DFT results

We ran r²SCAN+rVV10 on the etch step *NH + HBr(g) → Br (on 1 Al) + *NH-H (HBr splitting its H-Br bond) on AlN(10-10), with one F on each top Al and one H on each top N (0.93 nm² cell) and found that its N-H distance at the transition state (a bond that the reaction forms) is 1.14 Å and its scissile Br–H bond length in the transition structure is 1.83 angstrom.
When the reaction N-SiH2I* + NH2 → N-SiHI* + NH3 (hydrogen abstraction by a radical; following N-H* + SiH2I2 → N-SiH2I* + HI; the grafted Si is bonded to one NH of the surface) on NH2/NH-terminated β-Si3N4(0001) (6.0 and 6.0 nm⁻², respectively) (periodic cell with a 1.50 nm² cross section) is calculated with r²SCAN+rVV10, the saddle-point distance R(N···H) of the bond formed in the reaction is 1.65 angstrom, the TS bond length of the scissile Si-H bond is 1.55 angstrom and the lower bound on the magnitude of the TS imaginary frequency is 302 1/cm.
We ran r²SCAN+rVV10 on the reaction NH3 → NH2* + H* on Mo(110) (clean surface) (lateral cell area: 1.12 nm²) and found that its dTS(N–H) of the bond cleaved in the reaction is 1.33 angstrom, its TS imaginary frequency (lower bound) is 1333 1/cm and its zero-point correction to the activation energy measured from the separated reactants is -0.09 eV.
When the reaction aniline → NHPh* + H* (by N-H scission) on Ta(110) (clean surface) (lateral cell area: 1.23 nm²) is calculated with r²SCAN+rVV10, the dTS(N–H) of the bond cleaved in the reaction is 1.35 angstrom and the TS imaginary frequency (lower bound) is 1381 1/cm.
We ran r²SCAN+rVV10 on the reaction SiMe3(NHSiMe3) → hmds* + H* (by N-H scission; SiMe3(NHSiMe3) = hexamethyldisilazane) on Cu(111) (clean surface) (lateral cell area: 0.88 nm²) (remark: crowded by its periodic images) and found that its dTS(N–H) of the bond cleaved in the reaction is 1.66 angstrom and its TS imaginary frequency (lower bound) is 1051 1/cm.
We ran r²SCAN+rVV10 on the reaction aniline → NHPh* + H* (by N-H scission, with further changes of bonds) on bare TiSi2 (C54) (001) (lateral cell area: 1.57 nm²) (remark: other bonds change too; the slab has a lower form) and found that its dTS(N–H) of the bond cleaved in the reaction is 1.41 angstrom, its TS imaginary frequency (lower bound) is 1068 1/cm and its zero-point correction to the activation energy measured from the separated reactants is -0.16 eV.
When the reaction FC6H4NH2 → C6H5FN* + H* (by N-H scission) on bare Ru(0001) (1.01 nm² cell) is calculated with r²SCAN+rVV10, the dTS(N–H) of the bond cleaved in the reaction is 1.45 angstrom and the TS imaginary frequency (lower bound) is 1331 1/cm.
We ran r²SCAN+rVV10 on the reaction aniline → NHPh* + H* (by N-H scission) on bare WC(0001), ending in W (lateral cell area: 0.88 nm²) and found that its dTS(N–H) of the bond cleaved in the reaction is 1.42 angstrom, its TS imaginary frequency (lower bound) is 1421 1/cm and its zero-point correction to the activation energy measured from the separated reactants is -0.27 eV.
When the reaction O-Sn(NMe2)3* + NH2 → O-Sn(NMe2)2(NMeCH2)* + NH3 (hydrogen abstraction by a radical; following O-H* + Sn(NMe2)4 → O-Sn(NMe2)3* + HNMe2; the grafted Sn is bonded to one O of the surface) on α-cristobalite SiO2(101) with 4.9 single Si-OH groups per nm² (1.63 nm² slab cell) is calculated with r²SCAN+rVV10, the TS distance between the N and H atoms that become bonded is 1.62 angstrom, the TS bond length of the C–H bond that is cleaved is 1.17 angstrom and the lower bound on ν_imag at the transition state is 66 1/cm.
When the reaction triazole → C2H2N3* + H* (by N-H scission; triazole = 1,2,4-triazole) on W(110) (clean surface) (lateral cell area: 1.13 nm²) is calculated with r²SCAN+rVV10, the dTS(N–H) of the bond cleaved in the reaction is 1.35 angstrom and the TS imaginary frequency (lower bound) is 1383 1/cm.